Computed values

The (111) surface of MoVSr2O6 in Fm-3m was studied in r2SCAN meta-GGA, where its surface energy γ equals 1.62 J m⁻².